- m-ZrO2, H–Sc complex (H(i)–Sc(Zr)), charge +1, spin 1/2, about C1 symmetry, nucleus: Zr with 7 O at 2.02 to 2.29 Å, 2.18 Å from the atom with the most spin: DD-PBE0 on HSE06 geometries (remark: a lower, rearranged state exists) ⁹¹Zr nuclear quadrupole coupling constant (NQCC) 22.4 MHz, net spin within the atom's Voronoi cell -0.014 electrons